Relaxed structures from a DFT study of the reaction Si3H8* → SiH3SiH2SiH2* + H* on Ni/Si-terminated NiSi(111) precovered with 1.9 Me-amd per nm²

They can include metastable forms and reference structures, such as a clean host or a free molecule. Learned potentials proposed many of the starting structures, and made any amorphous part.

A slab (C12H27N6Ni56Si64), relaxed in rev-vdW-DF2 with the first 68 atoms held:
165
Lattice="12.7812 0 0 -2.3901 12.0786 0 0 0 27.5" pbc="T T F"
Si 12.391 1.375 6
Si 5.402 4.395 6
Si 11.195 7.415 6
Si 4.207 10.434 6
Ni 7.761 0.351 6.214
Ni 0.773 3.371 6.214
Ni 6.566 6.391 6.214
Ni -0.422 9.41 6.214
Si 2.795 2.331 6.349
Si 8.588 5.351 6.349
Si 1.6 8.37 6.349
Si 7.393 11.39 6.349
Si 8.068 2.721 6.425
Si 1.08 5.741 6.425
Si 6.873 8.76 6.425
Si -0.115 11.78 6.425
Ni 10.09 1.681 6.56
Ni 3.102 4.701 6.56
Ni 8.895 7.721 6.56
Ni 1.907 10.74 6.56
Si 5.46 0.657 6.774
Si 11.253 3.677 6.774
Si 4.265 6.697 6.774
Si 10.058 9.716 6.774
Ni 4.741 2.824 7.511
Ni 10.534 5.844 7.511
Ni 3.546 8.863 7.511
Ni 9.339 11.883 7.511
Ni 1.213 1.257 7.78
Ni 7.007 4.277 7.78
Ni 0.018 7.296 7.78
Ni 5.811 10.316 7.78
Si 7.483 0.404 8.517
Si 0.494 3.424 8.517
Si 6.288 6.443 8.517
Si -0.701 9.463 8.517
Ni 8.646 2.4 8.731
Ni 1.658 5.42 8.731
Ni 7.451 8.439 8.731
Ni 0.463 11.459 8.731
Si 10.668 1.36 8.866
Si 3.16 1.75 8.942
Si 3.68 4.379 8.866
Si 8.953 4.77 8.942
Si 9.473 7.399 8.866
Si 1.965 7.789 8.942
Si 2.485 10.419 8.866
Si 7.758 10.809 8.942
Ni 5.182 0.71 9.077
Ni 10.975 3.73 9.077
Ni 3.987 6.749 9.077
Ni 9.78 9.769 9.077
Si 6.345 2.706 9.291
Si -0.643 5.725 9.291
Si 5.15 8.745 9.291
Si -1.838 11.765 9.291
Ni -0.167 1.853 10.028
Ni 5.627 4.873 10.028
Ni -1.362 7.892 10.028
Ni 4.432 10.912 10.028
Ni 9.087 0.286 10.296
Ni 2.099 3.305 10.296
Ni 7.892 6.325 10.296
Ni 0.903 9.345 10.296
Si 8.368 2.453 11.033
Si 1.38 5.472 11.033
Si 7.173 8.492 11.033
Si 0.185 11.512 11.033
Ni 3.729 1.422 11.212
Ni 9.539 4.471 11.245
Ni 2.51 7.48 11.257
Ni 8.305 10.499 11.27
Si 5.767 0.393 11.385
Si 11.559 3.393 11.399
Si 4.511 6.397 11.405
Si 10.339 9.44 11.41
Si 2.835 9.855 11.433
Si 11.032 0.782 11.453
Si 4.014 3.798 11.512
Ni -0.961 5.755 11.543
Si 9.824 6.846 11.457
Ni 4.819 8.76 11.504
Ni 6.061 2.751 11.609
Ni -2.12 11.802 11.59
Si 7.265 4.714 11.709
Si 1.439 1.733 11.793
Si 0.224 7.751 11.87
Si 6.009 10.78 11.868
Ni 0.724 3.923 12.528
Ni 7.698 0.897 12.597
Ni 6.422 6.928 12.604
Ni -0.502 9.953 12.607
Ni 9.971 2.37 12.812
Ni 1.747 11.403 12.808
Ni 8.706 8.361 12.856
Ni 2.996 5.383 12.952
Si 3.396 1.378 13.588
Si 9.168 4.363 13.64
Si 2.263 7.453 13.634
Ni 11.532 0.482 13.684
Ni 4.492 3.459 13.741
Ni 10.216 6.458 13.702
Si 5.455 8.655 13.707
Ni 3.361 9.52 13.653
Si 8.054 10.475 13.656
Ni 6.854 4.466 13.847
Si -0.566 5.394 13.847
Si 10.67 8.846 13.93
Si 3.69 11.882 13.903
Ni 1.064 1.614 13.992
Si 6.349 2.26 14.026
Si 11.936 2.853 13.981
Si -1.724 11.423 13.977
Si 5.004 5.754 14.071
Si 9.356 0.727 14.248
Si 7.945 6.513 14.215
Ni -0.071 7.723 14.16
Si 1.15 9.706 14.234
Ni 5.746 10.864 14.189
Si 2.28 3.537 14.287
N 5.113 6.314 15.864
N 7.411 6.927 15.941
H 1.708 11.925 15.9
N 9.053 1.094 16.005
H 10.281 2.785 15.984
H 3.156 5.582 15.977
N 0.843 10.027 16
H 9.422 7.448 16.156
N 0.037 7.876 16.161
N 5.561 11.155 16.159
H 4.703 9.266 16.345
H 0.314 5.838 16.521
C 6.198 6.762 16.519
C 9.538 2.314 16.641
C 3.869 6.111 16.623
C 1.105 11.332 16.601
C 8.329 0.2 16.73
H 8.722 3.044 16.795
H 11.445 6.4 16.8
C 8.502 7.481 16.758
C 0.344 9.008 16.754
H 0.171 11.892 16.783
C -0.275 6.679 16.924
H 3.407 7.075 16.902
C 4.809 10.181 16.941
H 8.314 8.537 17.018
H 3.786 10.533 17.17
H 4.03 5.497 17.52
H 1.669 11.247 17.544
H 10.033 2.103 17.602
H 8.674 6.894 17.675
H 5.317 9.933 17.888
H -0.043 6.765 17.996
C 6.083 7.062 17.993
C 7.987 0.55 18.154
H 7.67 1.6 18.22
C 0.158 9.258 18.231
H 5.055 7.281 18.288
H 6.704 7.917 18.276
H -0.305 10.243 18.382
H 4.789 12.001 18.541
H 6.427 6.192 18.58
H -0.489 8.508 18.693
H 8.863 0.43 18.813
H 1.122 9.265 18.765
